DFT results

1. Zr2TiNbN4 (space group P-6m2, No. 187), neutral N vacancy (7-fold site), 72-atom host supercell: DFT (r2SCAN) average outward displacement of the defect's nearest neighbors 0.020 Å, maximum host-atom displacement 0.158 Å
2. L12 PdCu3, As on the Cu site, 3.7% As doping: DFT (r2SCAN) lattice parameter a 3.683 Å, average distance from the impurity site to the 12 nearest atoms 2.633 Å, volume change per atom 0.896 %
3. K2NiPbN6O12 (space group Fm-3, No. 202): vdW-DF-cx largest single-site spin moment (m_max) 1.343 μ_B
4. CoNi3Al4 (space group Pmmm, No. 47), Cd on the Al site (next to 4 Co and 4 Ni), 1 in every 16 substituted: DFT (PBEsol) average DOS within approximately ±0.4 eV of the Fermi level 0.529 states/eV per atom
5. CuSn2S4 (space group I41/amd), Cd substituting for Cu, 1 in 4: DFT-LDA average DOS within approximately ±0.4 eV of the Fermi level 0.406 states/eV per atom
6. InAlP2(110) (space group I-42d, No. 122), 4.0 Å thick layer: DFT (PBEsol) electron affinity 3.8 eV
7. MnPd4Cu4, (110) film, thickness ≈ 11 Å, indices referred to the ordered cell: DFT (PBEsol) lattice parameter a 3.801 Å, b lattice parameter 11.11 Å, mean nearest-neighbour distance 2.534 Å, separation of the outermost nuclei along the surface normal 9.126 Å
8. Ca2MgO3 (space group P-3m1, No. 164): DFT (PBEsol) V/N 12 Å³/atom
9. NbSe2IBr (space group P-1, No. 2), S on the I site, 1 in every 6 substituted: HSE06+D3(BJ) energy of substitution 1.1 eV
10. La2AgAl7 (space group P-4m2, No. 115), Sn on the Al site (site 2 of 5), 1 in every 28 substituted: DFT (r2SCAN) lattice parameter a 4.393 Å, c-axis length 11.07 Å, average distance from the impurity site to the 4 nearest atoms 2.747 Å, volume change per atom 1.046 %
11. La2Au3GaAl4 (space group P-4m2, No. 115), neutral Al-on-La antisite defect, 30-atom host supercell: DFT (r2SCAN) average DOS within approximately ±0.4 eV of the Fermi level 0.407 states/eV per atom
12. MgSc4RuGa2 (space group R-3m, No. 166), neutral Sc vacancy (14-fold site), 32-atom host supercell: r²SCAN+rVV10 average DOS within approximately ±0.4 eV of the Fermi level 0.457 states/eV per atom